cubic NbTaMo₂ (space group Fm3̄m), -1% (001) biaxial strain / SevenNet-0 (machine-learned potential) / energy relative to the unstrained cell: 2.283 meV/atom / mean in-plane stress, positive in tension: -2.124 GPa